Simulation summary

- (0 1 0)-oriented HfZr2Rh3 surface (#71), film thickness 8.7 Å: r2SCAN meta-GGA γ_surf 2.13 J m-2
- (11-20)-oriented Mg6Pd2Cu surface (#164), film thickness 9.1 Å: PET-MAD-S 1.6 (machine-learned potential) γ_surf 0.92 J m-2
- (1 0 0)-oriented MnCo surface (#51), film thickness 7.8 Å: r2SCAN meta-GGA γ_surf 3.20 J m-2
- (1 1 0)-oriented CuSnSb surface (#216), film thickness 6.9 Å: r2SCAN+SOC γ_surf 0.40 J m-2
- Sc4CP2 (Pbam), (010) surface, 5.2 Å film: r2SCAN meta-GGA γ_surf 1.74 J m-2
- (1 1 0)-oriented Ag2Cu3Al8 surface (#65), film thickness 20.5 Å: AM05 (remark: doubtful: it includes the strain energy of another functional's geometry) γ_surf 1.18 J m-2
- ScV2 (I4/mmm), (110) surface, 4.5 Å film: r2SCAN meta-GGA γ_surf 1.83 J m-2
- (1 1 0)-oriented CuAsTe3 surface (#36), film thickness 12.4 Å: DFT (PBEsol) γ_surf 0.20 J m-2
- (0 0 1)-oriented NiZnAs surface (#129), film thickness 11.0 Å: r2SCAN meta-GGA γ_surf 1.00 J m-2
- (1 0 1)-oriented Ti5Sb3 surface (#140), film thickness 4.8 Å: MS-B86bl (remark: doubtful: it includes the strain energy of another functional's geometry) γ_surf 1.01 J m-2
- (1 1 0)-oriented Ti6C5 surface (#12), film thickness 8.7 Å: vdW-DF3-opt1 (remark: doubtful: it includes the strain energy of another functional's geometry) γ_surf 3.03 J m-2
- (1 0 0)-oriented AgCuIn2Te4 surface (#121), film thickness 9.5 Å: r2SCAN meta-GGA γ_surf 0.69 J m-2
- (0 0 1)-oriented pyrite-type platinum dinitride surface, film thickness 12.0 Å: revTPSS (remark: doubtful: it includes the strain energy of another functional's geometry) γ_surf 2.23 J m-2
- (0001)-oriented hexagonal tripotassium bismuthide surface (#194), film thickness 21.7 Å: r2SCAN+SOC (remark: doubtful: it includes the strain energy of another functional's geometry) γ_surf 0.20 J m-2
- (0 0 1)-oriented zirconium fluoride surface (#14), film thickness 11.5 Å: DFT (PBEsol) γ_surf 0.57 J m-2
- (1 1 1)-oriented Zr6In2N surface (#225), film thickness 10.3 Å: HSE06 hybrid DFT (remark: doubtful: it includes the strain energy of another functional's geometry) γ_surf 1.70 J m-2
- (0 1 0)-oriented Sc4AuSe3 surface (#13), film thickness 7.7 Å: r2SCAN meta-GGA γ_surf 1.31 J m-2
- MgHfNiZn (F-43m), (110) surface, 11.1 Å film: DFT-LDA (remark: doubtful: it includes the strain energy of another functional's geometry) γ_surf 1.73 J m-2
- (10-10)-oriented Pb3Sn3S2Se4 surface (#164), film thickness 7.3 Å: vdW-DF3-opt1 (remark: doubtful: it includes the strain energy of another functional's geometry) γ_surf 0.48 J m-2
- (0 0 1)-oriented NiPt surface (#141), film thickness 7.6 Å: MEAM (force field) γ_surf 2.14 J m-2
- (0 0 1)-oriented Fe6Pt5Ni surface (#71), film thickness 16.9 Å: EAM (force field) γ_surf 2.71 J m-2
- (1 1 0)-oriented Sc5PtAu4 surface (#123), film thickness 4.7 Å: HSE06 hybrid DFT (remark: doubtful: it includes the strain energy of another functional's geometry) γ_surf 1.22 J m-2
- (0 0 1)-oriented ordered Cs0.5Li0.5Cl surface (#129), film thickness 9.4 Å: HSE06 hybrid DFT γ_surf 0.08 J m-2
- (1 0 0)-oriented Ta3Mo surface (#51), film thickness 9.2 Å: EAM (force field) γ_surf 2.07 J m-2
- (1 1 0)-oriented Hf2CN surface (#129), film thickness 11.4 Å: DFT (PBEsol) γ_surf 1.82 J m-2
- (1 0 1)-oriented MnFe2Ni3 surface (#123), film thickness 4.8 Å: PET-OMat-S (machine-learned potential) γ_surf 2.35 J m-2
- BaCaGa (P4/nmm), (101) surface, 12.9 Å film: DFT (PBEsol) γ_surf 0.54 J m-2
- Ti2Al3 (I4/mmm), (100) surface, 4.2 Å film: EAM (force field) γ_surf 1.34 J m-2
- (1 0 0)-oriented HfNi2B2 surface (#139), film thickness 6.8 Å: DFT (PBEsol) γ_surf 3.39 J m-2
- (1 1 0)-oriented TiIrO4 surface (#109), film thickness 6.9 Å: DFT (PBEsol) γ_surf 1.55 J m-2
- (10-10)-oriented Y3RhAl3Sn2 surface (#189), film thickness 6.2 Å: DFT (PBEsol) γ_surf 1.19 J m-2
- (11-20)-oriented Ba2MgSn6 surface (#164), film thickness 6.9 Å: MACE-MPA-0 (machine-learned potential) γ_surf 0.43 J m-2